Calculated properties

crystal	case	method	remark	result
gas-phase protolysis Ni(tmeda)Cl2 + HN(CH3)2 → Ni(N(CH3)2)(tmeda)Cl + HCl	tmeda: tetramethylethylenediamine	PW6B95-D3(BJ)//ωB97X-D3(BJ)	the same calculation in ωB97M-V missed its lab check on transition metals' reaction enthalpies	reaction enthalpy at 298 K 149.0 kJ/mol
the gas-phase silylation Co(EtCp)2 + SiH4 → Co(EtCp)(SiH3) + EtCpH	EtCpH: 1-ethylcyclopentadiene	ωB97M-V//ωB97X-D3(BJ)	not checked against measurements	reaction enthalpy at 298 K 141.0 kJ/mol; Gibbs energy of reaction at 100 °C and 1 bar 110.6 kJ/mol; Gibbs energy of reaction at 200 °C and 1 bar 103.2 kJ/mol; Gibbs energy of reaction at 300 °C and 1 bar 95.9 kJ/mol; Gibbs energy of reaction at 400 °C and 1 bar 88.8 kJ/mol
the gas-phase abstraction RuH2(PF3)4 + H → RuH(PF3)4 + H2	-	r2SCAN-D4//ωB97X-D3(BJ)	the same calculation in ωB97M-V missed its lab check on transition metals' reaction enthalpies	reaction enthalpy at 298 K -115.7 kJ/mol
gas-phase oxidative addition Rh(EtCp) + H2S → RhH(EtCp)(SH)	-	r2SCAN-D4//ωB97X-D3(BJ)	the same calculation in ωB97M-V missed its lab check on transition metals' reaction enthalpies	reaction enthalpy at 298 K -256.5 kJ/mol
gas-phase reaction of MoBr4 with CH4 giving the oxidative-addition product MoH(CH3)Br4	-	PW6B95-D3(BJ)//ωB97X-D3(BJ)	the same calculation in ωB97M-V missed its lab check on transition metals' reaction enthalpies	reaction enthalpy at 298 K 207.6 kJ/mol
gas-phase abstraction pathway from SiHCl3 + GeH3 to SiHCl2 + GeH3Cl	-	PBE0-D3(BJ)//ωB97X-D3(BJ)	-	reaction enthalpy at 298 K 47.0 kJ/mol
the gas-phase ligand exchange Ti(CH3)Cl3 + Zn(C2H5)2 → Ti(C2H5)(CH3)Cl2 + Zn(C2H5)Cl	-	PW6B95-D3(BJ)//ωB97X-D3(BJ)	not checked against measurements	reaction enthalpy at 298 K 3.5 kJ/mol
protonolysis reaction RhCl3(g) + CH3CH2OH(g) → Rh(CH3CH2O)Cl2(g) + HCl(g)	-	CCSD(T)//ωB97X-D3(BJ)	the same calculation in ωB97M-V missed its lab check on transition metals' reaction enthalpies; a ground state's spin is unsure	reaction enthalpy at 298 K -1.1 kJ/mol
protonolysis reaction Zr(NH2)F3(g) + NH3(g) → Zr(NH2)2F2(g) + HF(g)	-	PBE0-D3(BJ)//ωB97X-D3(BJ)	the same calculation in ωB97M-V missed its lab check on transition metals' reaction enthalpies	reaction enthalpy at 298 K 109.4 kJ/mol
vapor-phase ligand metathesis of InF3 with GeH4 giving InHF2 and GeH3F	-	PBE0-D3(BJ)//ωB97X-D3(BJ)	not checked against measurements	reaction enthalpy at 298 K -38.2 kJ/mol
gas-phase ligand exchange Rh(hfac)(CO)2 + BH3 → RhH(CO)2 + BH2OC(CF3)(CHC(CF3)(O))	hfac: hexafluoroacetylacetonate	PBE0-D3(BJ)//ωB97X-D3(BJ)	not checked against measurements	reaction enthalpy at 298 K -3.1 kJ/mol
gas-phase ligand exchange Rh(EtCp)(cod) + AlCl3 → Rh(cod)Cl + Al(EtCp)Cl2	cod: 1,5-cyclooctadiene	PBE0-D3(BJ)//ωB97X-D3(BJ)	not checked against measurements	reaction enthalpy at 298 K 117.7 kJ/mol
gas-phase silylation TaCp(CO)4 + SiH4 → Ta(SiH3)(CO)4 + CpH	-	PW6B95-D3(BJ)//ωB97X-D3(BJ)	not checked against measurements; an atom bridges the metal and another atom in the product	reaction enthalpy at 298 K 278.4 kJ/mol
vapor-phase ligand metathesis of MoHF5 with BH3 giving MoH2F4 and BH2F	-	CCSD(T)//ωB97X-D3(BJ)	not checked against measurements; a species has a lower, rearranged form	reaction enthalpy at 298 K -104.0 kJ/mol
vapor-phase ligand metathesis of GeCl3CH3 with Al(CH3)3 giving GeCl2(CH3)2 and Al(CH3)2Cl	-	r2SCAN-D4//ωB97X-D3(BJ)	not checked against measurements	reaction enthalpy at 298 K -102.8 kJ/mol
the gas-phase abstraction Ta(CH3)3Cl2 + Br → Ta(CH2)(CH3)2Cl2 + HBr	-	r2SCAN-D4//ωB97X-D3(BJ)	the same calculation in ωB97M-V missed its lab check on transition metals' reaction enthalpies	reaction enthalpy at 298 K 22.2 kJ/mol
the gas-phase protolysis HfCl4 + (CH3)2NNH2 → Hf(CH3N(CH3)NH)Cl3 + HCl	-	ωB97M-V//ωB97X-D3(BJ)	this method missed its lab check on transition metals' reaction enthalpies	reaction enthalpy at 298 K 8.0 kJ/mol; Gibbs energy of reaction at 100 °C and 1 bar 16.7 kJ/mol; Gibbs energy of reaction at 200 °C and 1 bar 19.1 kJ/mol; Gibbs energy of reaction at 300 °C and 1 bar 21.3 kJ/mol; Gibbs energy of reaction at 400 °C and 1 bar 23.4 kJ/mol
protonolysis reaction SiI(OCH3)3(g) + HI(g) → SiI2(OCH3)2(g) + CH3OH(g)	-	ωB97M-V//ωB97X-D3(BJ)	-	reaction enthalpy at 298 K 45.0 kJ/mol; Gibbs energy of reaction at 100 °C and 1 bar 39.1 kJ/mol; Gibbs energy of reaction at 200 °C and 1 bar 37.3 kJ/mol; Gibbs energy of reaction at 300 °C and 1 bar 35.5 kJ/mol; Gibbs energy of reaction at 400 °C and 1 bar 33.7 kJ/mol
protonolysis reaction MoCl4(g) + CH3SH(g) → Mo(CH3S)Cl3(g) + HCl(g)	-	PW6B95-D3(BJ)//ωB97X-D3(BJ)	the same calculation in ωB97M-V missed its lab check on transition metals' reaction enthalpies	reaction enthalpy at 298 K 10.0 kJ/mol
protonolysis reaction Hf(CH3O)Cl3(g) + CH3OH(g) → Hf(CH3O)2Cl2(g) + HCl(g)	-	CCSD(T)//ωB97X-D3(BJ)	the same calculation in ωB97M-V missed its lab check on transition metals' reaction enthalpies	reaction enthalpy at 298 K 6.0 kJ/mol
the gas-phase ligand exchange Ti(CH3)2CpCl + Al(CH3)3 → Ti(CH3)3Cp + Al(CH3)2Cl	-	PBE0-D3(BJ)//ωB97X-D3(BJ)	not checked against measurements	reaction enthalpy at 298 K 33.7 kJ/mol
gas-phase protolysis Pt(CH3)2Cp(OH) + H2O → Pt(CH3)Cp(OH)2 + CH4	-	ωB97M-V//ωB97X-D3(BJ)	this method missed its lab check on transition metals' reaction enthalpies	reaction enthalpy at 298 K 33.3 kJ/mol; Gibbs energy of reaction at 100 °C and 1 bar 40.8 kJ/mol; Gibbs energy of reaction at 200 °C and 1 bar 42.6 kJ/mol; Gibbs energy of reaction at 300 °C and 1 bar 44.5 kJ/mol; Gibbs energy of reaction at 400 °C and 1 bar 46.5 kJ/mol
protonolysis reaction Ta(CH3O)Cl4(g) + CH3OH(g) → Ta(CH3O)2Cl3(g) + HCl(g)	-	PW6B95-D3(BJ)//ωB97X-D3(BJ)	the same calculation in ωB97M-V missed its lab check on transition metals' reaction enthalpies	reaction enthalpy at 298 K -24.6 kJ/mol
gas-phase silylation TaH3Cp2 + SiH4 → TaH2(SiH3)Cp2 + H2	-	PW6B95-D3(BJ)//ωB97X-D3(BJ)	not checked against measurements	reaction enthalpy at 298 K -34.2 kJ/mol